[HSE06 on r2SCAN geometries] cubic GaAs (space group No. 216), H in an interstitial site at the Ga core of the sessile vacancy-type Frank partial, b = 1/3⟨111⟩, line direction ⟨110⟩, stacking fault on (111), lowest-energy core structure found, one defect per 16.0 Å of dislocation line (remark: the same calculation in r2SCAN missed its lab check in Si; includes the potential of a charged line, which depends on the cell): segregation energy to the dislocation for charge state +1, sign chosen so that positive means attraction = 1.32 eV, segregation energy to the dislocation for charge state -1, sign chosen so that positive means attraction = 1.58 eV
[r2SCAN] cubic Si (space group No. 227), Ti substituting for Si at an undissociated screw dislocation, Burgers vector 1/2⟨110⟩, line along ⟨110⟩, core structure: glide set, reconstructed with a double period, one defect per 15.4 Å of line (remark: this method missed its lab check): segregation energy to the dislocation for charge state 0, sign chosen so that positive means attraction = 1.32 eV, segregation energy to the dislocation for charge state -1, sign chosen so that positive means attraction = 1.54 eV
[r2SCAN] cubic SiC (space group No. 216), C-site P at the C core of the 90° Lomer dislocation, Burgers vector 1/2⟨110⟩, line along ⟨110⟩, glide plane (001), core structure: 5/7 ring, one defect per 12.3 Å of line (remark: this method missed its lab check in Si; the crystal between the cell's cores is strongly sheared): segregation energy to the dislocation for charge state +1, sign chosen so that positive means attraction = 1.39 eV